DFT results

[r²SCAN] CaMg3Ni [Cmmm]: hyperbolic window width = 0.00 eV, absorptive part ε2 of the interband dielectric function averaged from 800 to 2500 nm = 32